DFT results

Within DFT-r2SCAN, SrHfO3 (Cmcm) is found to have a static dielectric constant of 23.3. Measurements on SrHfO3 (Pnma) find a static permittivity of 28 (single crystal).
KLu2NbO6 (#146) was studied in DFT-r2SCAN, where its static dielectric constant equals 14.2.
Within r2SCAN+D3(BJ)-ATM, ZnCd2C3N6 (#12) (+2% biaxial strain in the (010) plane, other dimensions held) is found to have a static dielectric constant of 17.7.
K2MgSiS4 (#121) was studied in DFT-PBEsol, where its static dielectric constant equals 7.8.
KGaGeSeS3 (#1) was studied in DFT-r2SCAN, where its static dielectric constant equals 7.5.
Within DFT-PBEsol, TlSbF6 (C2/m) is found to have a static dielectric constant of 5.0.
Within DFT-PBEsol, CsRb2AgF4 (Imm2) is found to have a static dielectric constant of 8.5.
Sc2Ti4O11 (#12) was studied in DFT-PBEsol, where its static dielectric constant equals 31.3.
Within DFT-r2SCAN, HfSn3O8 (#6) (on the lattice of HfTi3O8) is found to have a static dielectric constant of 6.5.
InAsO4 (#20) was studied in DFT-r2SCAN, where its static dielectric constant equals 7.2.
BaSr3O8 (#71) was studied in DFT-r2SCAN, where its static dielectric constant equals 14.1.
GeS2 (#43) (+3% shear strain between [001] and [010]) was studied in DFT-r2SCAN, where its static dielectric constant equals 6.2.
Within DFT-PBEsol, AgGaGeO4 (I-4) is found to have a static dielectric constant of 8.2.
Within r2SCAN+D4, SrP2O6 (#162) is found to have a static dielectric constant of 9.0.
BaCu2S2 (#141) (-1% biaxial strain in the (001) plane) was studied in DFT-r2SCAN, where its static dielectric constant equals 11.8.
Within DFT (LDA), Li2PtH6 (#225) is found to have a static dielectric constant of 10.8.
Ba2SiF8 (C2/m) was studied in r2SCAN+D3(BJ), where its static dielectric constant equals 6.4.
Within DFT-PBEsol, Mg2AgGaS4 (#121) is found to have a static dielectric constant of 8.0.
Within DFT-r2SCAN, BaAuSi2P3 (#11) is found to have a static dielectric constant of 15.0.
Within DFT-r2SCAN, Ag2SrO2 (#15) (remark: doubtful) is found to have a static dielectric constant of 25.9.
Within DFT-PBEsol, FrRb3Se2 (#115) is found to have a static dielectric constant of 6.6.
KGaSe2 (#15) (+0.8% biaxial strain in the (001) plane) was studied in DFT-PBEsol, where its static dielectric constant equals 8.8.
CsKAuP (Ama2) was studied in DFT-PBEsol (remark: doubtful), where its static dielectric constant equals 15.4.
Within DFT-r2SCAN, Cd2Zn3Se5 (#119) is found to have a static dielectric constant of 9.9.
FrLuO2 (#194) was studied in DFT-PBEsol, where its static dielectric constant equals 20.9.
Be5Se2Te3 (#119) was studied in DFT-PBEsol, where its static dielectric constant equals 8.5.
AcKSe2 (#166) (-3% biaxial strain in the (0001) plane) was studied in DFT-r2SCAN, where its static dielectric constant equals 10.5.
Within DFT-PBEsol, HgGa2S2Se2 (#5) (at 2 GPa) (remark: doubtful) is found to have a static dielectric constant of 12.3.
K2Sn2TeSe5 (#1) was studied in DFT-r2SCAN, where its static dielectric constant equals 12.0.
HfGeO4 (#141) was studied in DFT-PBEsol, where its static dielectric constant equals 13.8.
Ag3TiF7 (#160) was studied in DFT-r2SCAN, where its static dielectric constant equals 9.2.
Within DFT-PBEsol, KBeP (#187) (remark: doubtful) is found to have a static dielectric constant of 9.4.